1. a-SiO2 slab with 4.1 surface OH per nm², bis(ethylcyclopentadienyl)ruthenium adsorbed on a full inhibitor layer of (tert-butyl)(dimethylamino)dimethylsilane (bound by SiMe2(tBu)(NMe2) + H* → SiC6H15* + C2H7N; 2.1 per nm²), less one molecule per cell,, 1.45 nm² cell: ωB97M-V//r²SCAN+rVV10 (remark: not checked against measurements; one patch of a glass that a learned potential made; the slab has a lower form) energy change on adsorption of the intact molecule (negative if bound) -1.06 eV
2. native oxide of tungsten, modeled as amorphous WO3 with 4.1 OH per nm², MoCl5 adsorbed on a full inhibitor layer of trimethoxy(propyl)silane (bound by Si(nPr)(OMe)3 + H* → SiC5H13O2* + CH4O; 2.0 per nm²), 1.46 nm² cell, gas at 10 Pa: transition-state theory on optB88-vdW//r²SCAN+rVV10 (remark: not checked against measurements; one patch of a glass that a learned potential made; with estimated vibrations) log10(θ) at adsorption-desorption equilibrium for the intact molecule, 400 °C, reactions ignored -8.1